Calculated properties

| Formula | Symmetry | System | Theory | Remark | Result |
|---|---|---|---|---|---|
| 4H-silicon carbide | - | Al_Si center, 4H polytype, charge 0, spin 1/2, on the hexagonal site of Si, about C1 symmetry, nucleus: Si with 4 C at 1.85 to 1.90 Å, 1.85 Å from the atom with the most spin, mean of 2 alike | HSE06 hybrid DFT | the cell is far too small for this state; sensitive to the k-mesh; the isotropic part lacks core polarization | ²⁹Si isotropic hf coupling (Axx + Ayy + Azz)/3 11.6 MHz; anisotropic ²⁹Si hyperfine constant b (A∥ = a + 2b) -0.30 MHz |
| the reaction NbHCp2* → NbH(Cp)* + (Cp)* on Si-terminated NbSi2(10-12) | - | - | rev-vdW-DF2 | the barrier may be far too high, as the path may not begin at the reactant's lowest pose; the saddle is mainly another motion than the bond's breaking | length of the breaking Nb-C bond in the transition state 2.59 Å; imaginary frequency of the transition state (magnitude, rigid slab) 45 cm-1; net Bader charge on the adsorbate in the activated complex -0.17 e; ΔE_ZPE‡ for the forward reaction -0.10 eV |
| gaseous AlH(tBu) | - | name: (tert-butyl)hydridoaluminium | ωB97M-V//ωB97X-D3(BJ) | - | Al 3p character of the orbital vacated on vertical ionization 48 %; Al 3s character of the orbital vacated on vertical ionization 21 %; C 2p character of the orbital vacated on vertical ionization 13 %; H 1s character of the orbital vacated on vertical ionization 10 %; fraction of the vertically ionized orbital outside the occupied free-atom shells 6 %; r_rms (ionized orbital, vertical ionization) 1.9 Å |
| gas-phase reaction CHCCCH → CHCCC + H | - | - | optB88-vdW//PBE0-D3(BJ) | - | heat of reaction, ΔH, at 298 K 525.1 kJ/mol |
| (Y, F)-codoped Pbcn HfO2 with 3.12% of the cations replaced by Y and 1.56% of the anions by F | - | stress-free, Hf31YO63F SQS supercell, one configuration | HSE06 on r2SCAN+rVV10 geometries | not checked against measurements | energy above the polar orthorhombic phase (Pca2_1) 3.7 meV per formula unit |
| non-ferroelectric orthorhombic HfO2 with Pbcn symmetry | - | fully relaxed cell | DFT-LDA | not checked against measurements | energy above the polar orthorhombic phase (Pca2_1) 123.0 meV per formula unit |
| the aqueous reaction CH3C(O)OOH + SiH(GeH3)2(SiH3) → CH3COOH + Si(OH)(GeH3)2(SiH3) | - | undissociated molecules at 1 mol/L in pure water, no explicit solvent | DLPNO-CCSD(T)/CBS//B3LYP-D4 plus ωB97M-V/SMD solvation | checked against only a few measurements | ΔrG(25 °C) -406.7 kJ/mol |
| Ta-doped W(100) (one substitutional dopant, site 1.5 Å below the surface) | - | - | RPBE on rescaled rev-vdW-DF2 geometries | the same calculation in rev-vdW-DF2 missed its lab check on pure metals | Ta-for-W substitution energy vs. solid tantalum and tungsten -0.25 eV; E_segr from a like site at 4.6 Å depth to this site (negative if exothermic) 0.01 eV |
| CH3CH* fragmentation step giving CH3* + CH* on an Ru(0001) slab | - | - | r2SCAN+rVV10//rev-vdW-DF2 | not checked against measurements | ΔrE for separately adsorbed species -0.62 eV |
| gaseous RuCpMe(CO)2 | - | - | PBE0-D3(BJ) | - | shortest Ru-C bond length (center to ligand) 1.852 Å; longest ruthenium-carbon distance from centre to ligand 2.269 Å; q_IAO of the central Ru 0.65 e; net atomic charge of the central ruthenium atom by Bader partitioning 0.78 e |
| the gas-phase ion-pair formation e⁻ + SeO2Cl2 → SeOCl2⁺ + O⁻ + e⁻ | - | - | B2GP-PLYP-D3(BJ)//ωB97X-D3(BJ) | not checked against measurements | thermodynamic energy threshold E_thr at 0 K 11.73 eV |
| Sc,Ta-codoped polar orthorhombic Hf0.5Zr0.5O2 (Pca2₁) with 12.5% Sc and 12.5% Ta on the cation sites | - | 0 GPa, one Hf12Zr12Sc4Ta4O64 quasirandom supercell, spatially uniform +P to −P switching, tetragonal pathway | r2SCAN meta-GGA | not checked against measurements | barrier height for polarization switching 72.0 meV per formula unit; energy of the switched state relative to the initial state, with the dopant sites unchanged -1.2 meV per formula unit; half the switched polarization along c 52.2 μC/cm2 |
| surface reaction NH3_ads → NH2_ads + H_ads on Mo(321) with 9.0 × 10¹⁴ cm⁻² of preadsorbed C | - | slab cell with a surface area of 1.11 nm² | harmonic transition-state theory on RPBE//rev-vdW-DF2 | the surface itself rearranges; the layer rearranges into a higher form than its reference, and a lower one may exist; the search may have missed a lower arrangement of the layer; may include a further rebuilding of the surface | 300 °C reverse rate constant per site at unit coverages, log10(k/s⁻¹) 0.0 |
| gas-phase ion-pair formation e⁻ + PH2(NHMe) → PH(NHMe)⁺ + H⁻ + e⁻ | - | - | ωB97M-V//ωB97X-D3(BJ) | not checked against measurements | thermodynamic energy threshold E_thr at 0 K 9.34 eV |
| beta-silicon nitride | P63/m | (Si_N + Va_N) complex, charge -1, spin 1/2, on the N site with 3 Si at a mean 1.74 Å and the N site with 3 Si at a mean 1.74 Å, about C1 symmetry, nucleus: N with 3 Si at 1.71 to 1.76 Å, 1.76 Å from the atom with the most spin | PBEsol on HSE06 geometries | this charge is never the stable one | a_iso(¹⁴N) 5.70 MHz; axial part b of the ¹⁴N hyperfine interaction (A∥ = a_iso + 2b) 1.11 MHz; ¹⁴N nuclear quadrupole coupling constant -2.35 MHz; local spin population from Voronoi analysis 0.024 electrons |
| nucleophilic cleavage of the Si–Si bond by HO2⁻(aq) (O–O intact) in the silicon model cluster Si(SiH3)(OH)2-SiH3 | - | 1 M etchant, 3 more waters treated explicitly, associative channel | DLPNO-CCSD(T)/CBS//B3LYP-D4 plus ωB97M-V/SMD solvation | this method missed its lab check | maximum Gibbs energy rise from the reactants or any minimum to a later transition state at 25 °C 32.9 kJ/mol; common logarithm of the transition-state theory (TST) rate per bond per second in 1 molar etchant at 25 °C 7.0 |
| pristine GaN(10-10) | - | etch step *NH2 + *NH → *N + NH3(g) (NH3 forming from NH2 and a neighbouring NH; once the site has reacted with 3 HCl), A_cell = 0.99 nm² | rev-vdW-DF2//r2SCAN+rVV10 | not checked against measurements; a better way to the gas may need less | energy required to desorb the volatile reaction product 1.32 eV |
| Al | Fm-3m | cleavage through a sheet of Mg on Al sites in the (111) plane, 3.63 Mg per nm² or 1 per 4 primitive cells of the plane, neutral cell, cut between atomic planes 2.30 Å apart | RPBE on rescaled r2SCAN geometries | not checked against measurements | ideal work of separation to form two relaxed surfaces 1.355 J/m^2 |
| A-lanthana | - | (Va_La + Va_O) complex, ground-state structure at each charge state q | DD-r2SCAN | not checked against measurements | lowest principal value of the elastic dipole tensor for q = -1, EF = E_VBM (positive = expansive) 5.0 eV; middle eigenvalue of the elastic dipole tensor, charge state -1, EF at the valence band maximum (positive for lattice expansion) 5.3 eV; largest principal elastic dipole component, q = -1, Fermi level referenced to and set at the VBM (positive sign for lattice dilation) 6.7 eV |
| gas-phase reaction TiCl3(NEt2) → TiCl2(NEt2) + Cl | - | - | r2SCAN-D4//PBE0-D3(BJ) | - | bond dissociation energy at 298 K (as an enthalpy) 430.5 kJ/mol |
| amorphous phase of InGaZnO4 (3 K/ps quench) | - | O atom (bonded to 3 In and 1 Zn; 3.54 Å from the defect) at an O vacancy holding one H (charge -1; as H on metal; the missing O was bonded to 2 In and 1 Ga; nearest metals Ga at 1.7 Å, In at 1.8 Å, In at 2.2 Å, Ga at 3.3 Å and Zn at 3.5 Å) | r2SCAN meta-GGA | such values missed their lab check; a learned potential made the glass; it may ionize in a larger cell; metals trap two of the electrons, and in HSE06 such forms are almost never as stable as charge +1 | ¹⁷O quadrupolar coupling constant C_Q -2.59 MHz; asymmetry parameter of the nuclear quadrupole interaction 0.58 |
| near-interface Si dangling-bond defect (two Ge neighbors, one Si neighbor) in HfO2/SiO2/strained Si0.75Ge0.25(001) (lattice-matched in plane to Si) | - | 0.6 Å into the Si0.75Ge0.25 from interface 4, the lower (001) face of Si0.75Ge0.25 against SiO2, total charge 0, reaction: Si-H + NH3 → Si-NH2 + H2 | r2SCAN + harmonic transition-state theory | one path at one site in one model; the bonds that change differ from those named; an end point may not be fully relaxed; more than one step, with one saddle converged; only H's modes are counted, with one too many at the saddle; no tunnelling; not checked against measurements | hydrogen-to-deuterium isotope effect on the forward reaction rate at 125 °C 1.6; hydrogen-to-deuterium isotope effect on the forward reaction rate at 400 °C 1.3 |
| gaseous Al(CH2Ph)Cl2⁻ | - | doublet, anion of: (benzyl)dichloroaluminium | ωB97X-D3(BJ) | - | distance from the aluminum centre to a ligand carbon atom 2.015 Å; distance from the aluminum centre to a ligand chlorine atom 2.212 Å; smallest ∠(C–Al–Cl) 104 deg; largest C–Al–Cl bond angle 107 deg; Cl-Al-Cl bond angle 107 deg |
| vacancy-compensated Lu-doped Pca2₁ Hf0.5Zr0.5O2, Lu on 12.5% of cation sites and vacancies on 3.12% of O sites | - | stress-free, Hf14Zr14Lu4O62 SQS supercell, one configuration | DFT-LDA | - | orientationally averaged static dielectric constant, clamped cell 24.9; εa at fixed strain (static, long axis) 20.7; static dielectric tensor component ε22 at constant strain 24.8; εcc(0) at fixed strain, c being the polar axis 29.3 |
| single gold atom adsorbed on a suspended SnO monolayer | - | - | r2SCAN+rVV10 | not checked against measurements | formation energy of the neutral defect relative to bulk fcc Au 1.76 eV |
| O interstitial in amorphous In-Ga-Zn-O (In:Ga:Zn = 3:2:1) | - | at a site where it rests at charge 0 as a peroxide ion, with O bonded to Ga at 1.93 Å, In at 2.28 Å, and O bonded to In at 2.25 Å | HSE06 (relaxed in HSE06) | a learned potential made the glass; not checked against measurements, and a related check on crystals missed; one site in one model; includes a lasting rearrangement of the glass; a lower form of another sort isn't counted | (-/0) charge transition level below the CBM -0.11 eV; (-/0) charge transition level above the VBM 2.71 eV |
| Heusler Ni2NbSn | - | crystal structure from r2SCAN | r2SCAN+SOC | the lattice has imaginary phonons at 295 K in one or more functionals | G/A (ballistic) across (001) 0.615 ×10¹⁵ S/m²; G/A (ballistic) across (110) 0.624 ×10¹⁵ S/m²; G/A (ballistic) across (111) 0.653 ×10¹⁵ S/m² |
| gas-phase reaction TeH(NMe2) → Te + HNMe2 | - | - | transition-state theory on PBE0-D3(BJ) | not checked against measurements; the products need a change of spin | log10 of the high-pressure-limit rate constant in s⁻¹ at 200 °C -1.6; log10 of the high-pressure-limit rate constant in s⁻¹ at 300 °C 0.9; log10 of the high-pressure-limit rate constant in s⁻¹ at 400 °C 2.7 |
| non-crystalline In2O3 | - | In atom (bonded to 5 O at 2.11 to 2.17 Å), sample 4, generated by quenching, no defect introduced | r2SCAN with semicore states | such values missed their lab check, which had only other elements; a learned potential made the glass | ¹¹⁵In NMR quadrupolar coupling parameter C_Q 314 MHz |
| monoclinic Hf0.5Zr0.5O2, space group P21/c, doped with calcium (3.12% of cation sites) and containing 1.56% compensating oxygen vacancies | - | εxx = εyy = +1% referred to the polar phase's (111) plane, this phase's own lowest-energy orientation, one SQS realization, Zr16Hf15CaO63 | r2SCAN+rVV10 | - | mass per unit volume 8.082 g/cm^3; effective polar optical phonon frequency 340 cm-1 |
| GaN in the flat-layer P6_3/mmc-type hexagonal structure (planarity imposed), 8.33% of cation sites occupied by B | - | wz (0001) in-plane lattice, ε∥ = -1%, 1 SQS, Ga44B4N48 | HSE06 on r2SCAN+rVV10 geometries | not checked against measurements | E_VBM − E_VBM(wurtzite film), aligned at the anions -0.21 eV; conduction-band edge referenced to that of the wurtzite film, with anion-site alignment -0.13 eV |
| Ti/o-Hf0.5Zr0.5O2/Ti stack in short circuit ((111)-oriented Pca2_1 film, (0001)-oriented metal) | - | 6 cation layers, ordered alloy, hcp Ti strained to match the film, abrupt interfaces, single domain, polarization referenced to cubic fluorite | r2SCAN+rVV10 | not checked against measurements; the electrode is strained by up to 7.9%; an electrode reconstructed | out-of-plane zero-field polarization of the structure at the film center, relative to cubic fluorite 33.9 μC/cm2; electric displacement D at the film center 34.4 μC/cm2; relative change in out-of-plane lattice spacing from bulk to film center at the same in-plane lattice -0.1 % |